C₄F₆ [R3̄m]; r2SCAN+D3(BJ) (remark: doubtful); mean atomic volume: 13.6 Å³/atom